Computed values

| formula | case | theory | remark | result |
|---|---|---|---|---|
| amorphous SiO2 with 4.1 OH per nm² | reaction [C2H5O]* + MoOCl4 → Cl* + [C2H5O]MoOCl3 at a full inhibitor layer of ethanol (bound by EtOH + OH* → C2H5O* + H2O; 3.4 per nm²), less one molecule per cell,, 1.45 nm² cell, gas at 10 Pa | transition-state theory on optB88-vdW//r2SCAN+rVV10 | not checked against measurements; one patch of a glass that a learned potential made; the slab has a lower form; with estimated vibrations | log10 of the forward rate constant from the adsorbed state (s⁻¹) at 400 °C 2.5 |
| clean W(110) | reaction Ru(EtCp)2 → Ru(EtCp)* + EtCp* (Ru(EtCp)2 = bis(ethylcyclopentadienyl)ruthenium) at a full inhibitor layer of trimethoxy(propyl)silane (bound by Si(nPr)(OMe)3 → SiC5H13O2* + CH2O* + ½ H2; 2.0 per nm²), 1.48 nm² cell, gas at 10 Pa | transition-state theory on rev-vdW-DF2//r2SCAN+rVV10 | not checked against measurements; a structure isn't fully relaxed; from a constrained structure, not a true saddle; includes a rearrangement of the surface; the inhibitors move aside, over an unknown barrier; with estimated vibrations | log10 of the forward rate constant from the adsorbed state (s⁻¹) at 250 °C -26.9 |
| non-crystalline HfO₂ with 6.7 surface OH groups per square nanometer | reaction SiMe3(NHSiMe3) → SiMe3* + NHSiMe3* (SiMe3(NHSiMe3) = hexamethyldisilazane), 1.19 nm² cell, gas at 10 Pa | transition-state theory on HSE06-D3(BJ)//r2SCAN+rVV10 | r2SCAN+rVV10 missed its lab check on sticking probabilities; one patch of a glass that a learned potential made; with estimated vibrations | log10 of the forward rate constant from the adsorbed state (s⁻¹) at 250 °C -0.8 |
| dimerized Si(100)-(2×1) surface saturated with one Cl atom per dimer atom | reaction Ge2H6 → GeH2(GeH3)* + H* (opening one of the surface's Si-Si bonds), 1.18 nm² cell, gas at 10 Pa | transition-state theory on optB88-vdW//r2SCAN+rVV10 | r2SCAN+rVV10 missed its lab check on sticking probabilities; a lower path may exist; with estimated vibrations | log10 of the forward rate constant from the adsorbed state (s⁻¹) at 250 °C -8.4 |
| clean Cu(111) | reaction [C4H9S]* + Si2Cl6 → Cl* + [C4H9S]Si(SiCl3)Cl2 at a full inhibitor layer of butanethiol (bound by BuSH → C4H9S* + ½ H2; 6.1 per nm²), 1.48 nm² cell, gas at 10 Pa | transition-state theory on optB88-vdW//r2SCAN+rVV10 | not checked against measurements; a surface atom is drawn up, over an unknown barrier; an inhibitor lifts off the surface, over an unknown barrier; from a constrained structure, not a true saddle; with estimated vibrations | log10 of the forward rate constant from the adsorbed state (s⁻¹) at 400 °C -7.3 |
| non-crystalline Al₂O₃ with 7.2 surface OH groups per square nanometer | reaction O-[C2H5]* + MoO2Cl2 → O-MoOCl2(O[C2H5])* at a full inhibitor layer of iodoethane (bound by EtI + H* → C2H5* + HI; 4.5 per nm²), less one molecule per cell,, 1.11 nm² cell, gas at 10 Pa | transition-state theory on ωB97M-V//r2SCAN+rVV10 | not checked against measurements; one patch of a glass that a learned potential made; the slab has a lower form; with estimated vibrations | log10 of the forward rate constant from the adsorbed state (s⁻¹) at 400 °C -8.4 |
| non-crystalline Ta₂O₅ with 4.7 surface OH groups per square nanometer | reaction Ru(C6H6)(chd) → Ru(C6H6)* + chd (Ru(C6H6)(chd) = (benzene)(1,3-cyclohexadiene)ruthenium), 1.27 nm² cell, gas at 10 Pa | transition-state theory on rev-vdW-DF2//r2SCAN+rVV10 | this method missed its lab check on sticking probabilities; a lower path may exist; one patch of a glass that a learned potential made; the saddle may be that of another motion; the slab has a lower form; with estimated vibrations | log10 of the forward rate constant from the adsorbed state (s⁻¹) at 250 °C -9.7 |
| bare TiN(100) slab | reaction Hf(NMe2)4 → Hf(NMe2)3* + NMe2* (Hf(NMe2)4 = tetrakis(dimethylamido)hafnium), 1.16 nm² cell, gas at 10 Pa | transition-state theory on rev-vdW-DF2//r2SCAN+rVV10 | this method missed its lab check on sticking probabilities; crowded by its periodic images; with estimated vibrations | log10 of the forward rate constant from the adsorbed state (s⁻¹) at 250 °C 1.4 |